DFT results

| formula | system | functional | remark | result |
|---|---|---|---|---|
| clean nickel (111) surface | ordered monolayer of the amine C8H19N (R-NH2 → RNH2*, R = octyl), coverage 3.85 molecules nm⁻², 1 per surface cell | optB88-vdW on rev-vdW-DF2 geometries | not checked against measurements | ΔE_rxn per molecule (vs uncoated surface + gas, negative if favourable) -1.73 eV |
| isolated Ni_ad on Au(111) (biaxial tension, ε = 3%) | - | transition-state theory on RPBE with r2SCAN+rVV10's prefactor | not checked against measurements; functionals disagree on its spin; the prefactor is assumed, and may be tenfold off; only a scale, as the barrier is under 3 kT | kex per path, adatom ↔ surface atom (T = 250 °C) 4.5e+11 s⁻¹; kex per path, adatom ↔ surface atom (T = 400 °C) 7.3e+11 s⁻¹ |
| Ru(0001), with a quarter layer of O in hcp hollows (2×2) | gain peak (mostly the up-and-down vibration of H bonded to three Ru) in the infrared difference spectrum (after less before, reacting groups only, field normal to the surface, 20 cm-1 line width) of the step MeOH → OMe* + H* (MeOH dissociates at a bond to H), computational cell 1.0 nm² in area | r2SCAN+rVV10 | not checked against measurements; the product may have lower forms | gain in integrated IR intensity per cell, taken as that of one line of matching height 1.4 km/mol |
| amorphous SiO2 with 4.1 OH per nm² | band of the C-C stretch of CH3 bonded to C (mixed with the C-C stretch of CH2 bonded to C and Si; one mode per cell) at the reacting site after the step O-H* + Si(nPr)(OMe)3 → O-Si(nPr)(OMe)2* + MeOH, 1.5 nm² cell | PBEsol | not checked against measurements; one small patch, and a learned potential made the glass; another conformer than in r2SCAN+rVV10; the product may have lower forms | IR intensity per cell with the field normal to the surface 1.2 km/mol |